r2SCAN molecular dynamics gives the recoil ejection of Si from the surface of Cl/Si(111) with one Cl atop every surface Si atom (kick along the outward normal to the Si atom, which has 4 Si-Si bonds to the surface and lies 2.83 Å below the highest atom, 1.15 nm² cell at 0 K, one trajectory after a recoil of 14.1 eV) a restoring force on the silicon atom at t = 49.03 fs of 0.68 eV/Å, a restoring force on the silicon atom at t = 57.19 fs of 1.32 eV/Å, a restoring force on the silicon atom at t = 67.77 fs of 2.00 eV/Å, a restoring force on the silicon atom at t = 80.15 fs of 1.67 eV/Å, a restoring force on the silicon atom at t = 92.57 fs of 1.36 eV/Å and a restoring force on the silicon atom at t = 110.62 fs of 0.69 eV/Å.